compound, system, method, remark, result
bare Cu₂O(111) slab, "recoil ejection of Cu from the surface, 1.24 nm² slab at 0 K, Cu launched along the outward normal from 1.23 Å below the top atom, 1 bond to substrate O", r2SCAN molecular dynamics, "not checked against measurements; may be off, as the trajectory didn't conserve energy well", recoil energy threshold 4.35 eV; recoil threshold energy normalised by the frozen-atom removal energy 1.17
"HCl-treated Si(110) (starting termination of one H per top Si, uptake of 3.2 HCl per nm²)", "recoil ejection of H from the surface, 1.25 nm² slab at 0 K, H launched along the outward normal from 0.97 Å below the top atom, 1 bond to substrate Si", r2SCAN molecular dynamics, this method missed its lab check on differences between elements' cohesive energies, recoil energy threshold 4.06 eV; recoil threshold energy normalised by the frozen-atom removal energy 1.09
"β-Si3N4(0001) with 6.0 NH2 and 6.0 NH per nm², then modified (NH2 replaced by Br: 0.7 per nm²)", "recoil ejection of SiBr from the surface, 1.50 nm² cell, 0 K, initial velocity along the outward normal given to the whole SiBr unit, which is anchored by 3 Si-N bonds and whose Si sits 2.30 Å below the top atom", r2SCAN molecular dynamics, not checked against measurements; a weaker kick already tears the group apart; the threshold for a recoil of one of its atoms alone could be quite different, threshold recoil energy (at which the Si leaves as Si) 62.5 eV
"initially bare Cu(110), then modified (added Cl: 16.7 per nm²)", "recoil ejection of Cl from the surface, kick along the outward normal to the Cl atom, which has 2 Cl-Cu bonds to the surface and lies 2.61 Å below the highest atom, 0.72 nm² cell at 0 K", r2SCAN molecular dynamics, this method missed its lab check on differences between elements' cohesive energies; the fragment may still share charge with the slab where its flight was stopped; it probably has to squeeze past another atom, recoil energy threshold 5.57 eV; recoil threshold energy normalised by the frozen-atom removal energy 1.24
free sheet of graphene, "recoil ejection of C from the surface, kick 25° from the outward normal at a random open azimuth to the C atom, which has 3 C-C bonds to the surface and is outermost, 3.91 nm² cell at 0 K", r2SCAN molecular dynamics, this method missed its lab check on differences between elements' cohesive energies, recoil energy threshold 21.0 eV; recoil threshold energy normalised by the frozen-atom removal energy 1.37
"initially bare cubic TaN(100), then modified (added O: 2.6 per nm²)", "recoil ejection of O from the surface, 0.77 nm² slab at 0 K, outermost O launched along the outward normal, 1 bond to substrate Ta", r2SCAN molecular dynamics, not checked against measurements; r2SCAN probably overstates the slab's magnetism, recoil energy threshold 8.97 eV; recoil threshold energy normalised by the frozen-atom removal energy 1.04
initially clean Ge(100)-p(2×2) (asymmetric dimers) with 6.3 F/nm² added, "recoil ejection of GeF from the surface, whole GeF group kicked along the outward surface normal, 3 Ge–Ge bonds to the surface, group's Ge atom 1.64 Å below the topmost atom, 1.28 nm² cell, 0 K", r2SCAN molecular dynamics, this method missed its lab check on differences between elements' cohesive energies; the threshold for a recoil of one of its atoms alone could be quite different, recoil energy threshold 5.91 eV; recoil threshold energy normalised by the frozen-atom removal energy 1.25
bare NiAl(110) slab, "recoil ejection of Ni from the surface, Ni launched straight out along the surface normal, 4×Ni-Ni + 6×Ni-Al bonds, 0.17 Å under the highest atom, A = 0.92 nm², T = 0 K", r2SCAN molecular dynamics, not checked against measurements, recoil energy threshold 6.06 eV; recoil threshold energy normalised by the frozen-atom removal energy 1.02
"MgO(100) with 2 Cl substituted for each O at 0.7 per nm², from the bare surface", "recoil ejection of MgCl from the surface, kick along the outward normal to the entire MgCl group with the ligands it shares with neighbours, 4 Mg–O and 3 Cl–Mg surface bonds, Mg 2.45 Å beneath the top atom, cell area 1.41 nm², 0 K", r2SCAN molecular dynamics, not checked against measurements; the threshold for a recoil of one of its atoms alone could be quite different, recoil energy threshold 14.8 eV; recoil threshold energy normalised by the frozen-atom removal energy 1.39
"rearranged form of amorphous Al2O3 with OH, then modified (added HF: 5.4 per nm²)", "recoil ejection of H2O from the surface, kick along the outward normal to the group H2O as a whole, which has no covalent bonds to the surface and whose O lies 0.96 Å below the highest atom, 1.11 nm² cell at 0 K", r2SCAN molecular dynamics, "not checked against measurements; may be off, as the trajectory didn't conserve energy well; a learned potential made the glass; the threshold for a recoil of one of its atoms alone could be quite different", recoil energy threshold 1.12 eV; recoil threshold energy normalised by the frozen-atom removal energy 0.92
"hydroxylated monoclinic HfO2(-111), with 2.3 terminal OH and 2.3 bridging OH per nm², then modified (added HCl: 6.1 per nm²)", "recoil ejection of HCl from the surface, kick along the outward normal to the group HCl as a whole, which has no covalent bonds to the surface and whose Cl is outermost, 1.31 nm² cell at 0 K", r2SCAN molecular dynamics, not checked against measurements, recoil energy threshold 0.332 eV; recoil threshold energy normalised by the frozen-atom removal energy 0.88
"2×1-reconstructed Si₀.₅Ge₀.₅(100) with one H on each dimer atom, modified by H-to-F replacement at 4.9 per nm²", "recoil ejection of F from the surface, 1.22 nm² slab at 0 K, outermost F launched along the outward normal, 1 bond to substrate Si", r2SCAN molecular dynamics, "not checked against measurements; may be off, as the trajectory didn't conserve energy well", threshold energy for recoil ejection of F in the form of F₃Si 5.10 eV
"initially bare amorphous InGaZnO4, then modified (added HCl: 6.0 per nm²)", "recoil ejection of GaCl from the surface, kick along the outward normal to the group GaCl as a whole with ligands that it shared with its neighbours, which has 4 Ga-O and 1 Cl-Zn bonds to the surface and whose Ga lies 3.52 Å below the highest atom, 1.16 nm² cell at 0 K", r2SCAN molecular dynamics, "not checked against measurements; may be off, as the trajectory didn't conserve energy well; it passes close to another atom; a learned potential made the glass; the threshold for a recoil of one of its atoms alone could be quite different", threshold energy for recoil ejection of Ga in the form of GaCl₂(OH) 13.9 eV